| Formula | Symmetry | Theory | Formation enthalpy [eV atom⁻¹] |
|---|---|---|---|
| V5Si2O13 | P1, No. 1 | r2SCAN+U | -2.63 |